K3AuS2 (R-3c) (temperature: 30) was studied in r2SCAN, where its r2SCAN Boltzmann-transport lattice thermal conductivity κl along the best-conducting direction at 30 K equals 59.02 W/m-K, its isotope-pure κph at T = 30 K, averaged over directions (BTE, r2SCAN) equals 51.89 W/m-K, its Γ_4ph/Γ_total of heat-carrying phonons at 30 K (r2SCAN, BTE) equals 0.5 %, its phonon mean free path at 50% cumulative lattice thermal conductivity at 30 K (BTE, r2SCAN) equals 2146.4 nm, its κ_lat along the a axis at 30 K from the phonon Boltzmann equation in r2SCAN equals 47.33 W/m-K and its lattice thermal conductivity along the b axis at 30 K (BTE, r2SCAN) equals 47.33 W/m-K.